Benchmark for Rb2Mn3S4 (Ibam)

Density: expt.: 3.42 g/cm³ (orthorhombic, Cs2Mn3S4 type, single crystal, X-ray) | calculated: GGA-PBE 3.54 g/cm³; r²SCAN+rVV10 3.56 g/cm³; r²SCAN 3.47 g/cm³